{"compound": "MnCoZn2", "space_group": "I4/mmm", "system": "(100) surface, 7.3 Å film", "method": "r2SCAN", "magnetic moment [Bohr magnetons per atom]": 1.3}
{"compound": "VNbO4", "space_group": "C2/m", "system": "(110) surface, 7.3 Å film", "method": "PBEsol", "magnetic moment [Bohr magnetons per atom]": 0.3}
{"compound": "SmRhO3", "space_group": "Pnma", "method": "sX-LDA", "magnetic moment [Bohr magnetons per atom]": 1.0}
{"compound": "corundum-type V2O3 (11-20)", "system": "7.2 Å slab", "method": "HSE06", "magnetic moment [Bohr magnetons per atom]": 0.8}